crystal, symmetry, case, method, remark, defect formation energy [eV]
Pt3In8Ga, Pm-3m, "Va_{Pt}^{0} center, pure-element reservoirs, 24-atom supercell", PET-MAD-S 1.6 (machine-learned potential), -, 2.08
MgSc4In3, Pmma, "neutral In-on-Sc antisite (site 2 of 2), 32-atom cell, from the pure elements", r2SCAN meta-GGA, -, 0.66
Y3Zn2Al7, R-3m, "Va_{Y}^{0} center (20-fold site), pure-element reservoirs, 48-atom supercell", r2SCAN+SOC, -, 2.70
AlBr4, P-1, "H_{i}^{0} center, pure-element reservoirs, 30-atom supercell", r2SCAN+rVV10, doubtful: it includes the strain energy of another functional's geometry, 2.23
CsKIn2I4, P2/m, "neutral Cs-on-K antisite, 32-atom cell, from the pure elements", HSE06 hybrid DFT, -, -0.16
Au14CuGe, Amm2, "neutral Au vacancy (site 4 of 7), 32-atom cell, from the pure elements", HSE06 hybrid DFT, doubtful: it includes the strain energy of another functional's geometry, 0.40
HfZr5N6, P-6m2, "Va_{Zr}^{0} center (site 3 of 3), pure-element reservoirs, 48-atom supercell", HSE06 hybrid DFT, doubtful: it includes the strain energy of another functional's geometry, 4.62
GaAlSe3, -, "Al_{Ga}^{0} center in a sheet, pure-element reservoirs, 60-atom supercell", HSE06 hybrid DFT, doubtful: it includes the strain energy of another functional's geometry, -0.73
ScHfZr2N4, P2/m, "neutral Sc vacancy, 32-atom cell, from the pure elements", DFT (PBEsol), -, 4.17
TiAl7, P2/m, "Al_{Ti}^{0} center, 32-atom host supercell, Ti-rich regime", DFT (PBEsol), -, 0.91
In4Ga2PAs5, P1, "Va_{In}^{0} center (site 2 of 4), pure-element reservoirs, 36-atom supercell", r2SCAN meta-GGA, -, 4.07
Ba2Ga3Si, P-6m2, "neutral Ga vacancy (site 1 of 3), 24-atom cell, from the pure elements", r2SCAN meta-GGA, doubtful, 1.66